First-principles data

N vacancy in the interfacial region of pseudomorphic Al₀.₂₅Ga₀.₇₅N on GaN(0001), 1.0 Å into the Al0.25Ga0.75N from interface 1, the Ga face, (0001), of GaN against Al0.25Ga0.75N, total charge +1, reaction: the N vacancy + H2 → 2 H on its cations
functional: r²SCAN
remark: one path at one site in one model; only H's modes are counted; not checked against measurements
ZPE correction to the forward barrier (H): -0.098 eV
zero-point energy correction to the forward activation energy, with deuterium: -0.069 eV
zero-point energy correction to the reverse barrier for hydrogen: -0.033 eV
zero-point contribution to the barrier of the back reaction with deuterium: -0.023 eV
change in reaction energy due to zero-point energy, for hydrogen: -0.065 eV
reaction-energy shift from zero-point motion for ²H: -0.046 eV